Simulation summary

According to DD-RSH-CAM, Mn(i) in ordered Ga0.5Al0.5Sb (P-4m2) (ordered phase of the alloy) has a distance from the Mn atom to its nearest neighbour, Ga (charge +2) of 2.80 Å and a distance from the Mn atom to its nearest neighbour, Ga (charge +1) of 2.80 Å.